DFT results

r2SCAN run on a-InGaZnO4 (cooling rate 270 K/ps), O atom (bonded to 3 In and 1 Ga; 3.27 Å from the defect) at interstitial H (charge +1; as a hydroxyl; nearest metals Zn at 2.6 Å, Ga at 2.7 Å, In at 2.7 Å, Zn at 2.7 Å and Zn at 2.8 Å) (remark: such values missed their lab check; a learned potential made the glass) finished: quadrupole coupling C_Q of ¹⁷O = 2.34 MHz, field-gradient asymmetry η = 0.50
r2SCAN+rVV10 run on α-quartz SiO2(0001) with 9.7 geminal silanols per nm², surface Si atom (bonded to 3 O, and to O of the adsorbate; 1.0 Å below the adsorbate-free surface's top heavy atom) beside reacted atomic O (turned into HO2 (with OH from the slab, on Si)), coverage 0.70 per nm² (remark: other products may be lower) finished: shortest bond length Si-O = 1.61 Å, longest bond length Si-O = 1.62 Å, bond length Si-O (to the adsorbate) = 1.65 Å
RPBE//r2SCAN+rVV10 run on fluorinated α-Al2O3(0001), with 10.2 F per nm², reaction Al* + F* + HNMe2(g) → Al(NMe2)* + HF(g) at a top Al atom (originally bonded to 3 F and 3 O), in a rebuilt form of the surface, 1.37 nm² cell (remark: not checked against measurements; the starting site has a lower form; the surface has many rebuilt forms, and lower ones may exist) finished: reaction energy of the ligand's uptake = 0.50 eV
transition-state theory on r2SCAN+rVV10 (no better than guessing on published processes) run on bare Ru(0001) vs. a-TiO2 (4.1 OH/nm²), initial uptake of tricarbonyl(1,3-cyclohexadiene)ruthenium with no inhibitor, precursor at 10 Pa (remark: this method missed its lab check on sticking probabilities; first steps on ideal surfaces, not a film's selectivity; one patch of a glass that a learned potential made; the limits are for a further step that takes 1 s or no time; this approach missed its lab check on selectivity; uptake on Ru(0001) may be too high) finished: lower limit of log10 of the uptake rate on Ru(0001) over that on TiO2 (150 °C) = 6.2, lower limit of log10 of the uptake rate on Ru(0001) over that on TiO2 (250 °C) = 6.2, lower limit of log10 of the uptake rate on Ru(0001) over that on TiO2 (350 °C) = 6.2, upper limit of log10 of the uptake rate on Ru(0001) over that on TiO2 (150 °C) = 9.4, upper limit of log10 of the uptake rate on Ru(0001) over that on TiO2 (250 °C) = 11.4, upper limit of log10 of the uptake rate on Ru(0001) over that on TiO2 (350 °C) = 11.6